Computed values

Sc-doped In2O3 (Ia-3, 4.8×10²⁰ cm⁻³, 1.56% of In sites substituted), periodic neutral impurity centers of point group 2, first coordination shell of 6 O, pristine r2SCAN lattice vectors, non-SOC calculation
functional: TASK on r2SCAN geometries
remark: not checked against measurements; another form is close in energy, and other methods may prefer it
number of free carriers per dopant in the host's bands: 0.00